First-principles data

Crystal, Symmetry, Case, Method, Remark, DOS within ~0.4 eV of EF [states/eV per atom]
Ta2Mo2Si2BC5, Cm, close pair, DFT (PBEsol), -, 0.485
Mg3Rh3In, R-3m, "neutral Rh-on-Mg antisite, 28-atom cell", SCAN+rVV10, -, 0.437
monoclinic Au2Ag3Zn6, No. 12, -, DFT (PBEsol), doubtful, 0.294
cubic InGa2, No. 227, "Pb_In, 1 in 8", AM05, doubtful, 0.476
Pd6InSb, P-6m2, "neutral Sb-on-Pd antisite (site 2 of 2), 24-atom cell", r2SCAN meta-GGA, -, 0.434
monoclinic BeCuSeTe, No. 9, -, MGGAC, -, 0.562
cubic PdSn2, No. 225, "V_Sn (q = 0), 24-atom cell", r2SCAN meta-GGA, -, 0.395
tetragonal ZrTiCu2Si4, No. 99, "V_Zr (q = 0), 32-atom cell", r2SCAN+rVV10+SOC, -, 0.389
monoclinic HfTa4VC4, No. 10, "C_i (q = 0), 30-atom cell", DFT (PBEsol), doubtful: it relaxed to a cell whose proportions differ from the given one's by over 8%, 0.378
Pd8InGa2, Immm, -, HSEsol, -, 0.259
Ba2As, I4/mmm, -, HSE06 hybrid DFT, -, 0.436
tetragonal SrCa2YPt, No. 123, -, DFT (PBEsol), -, 0.783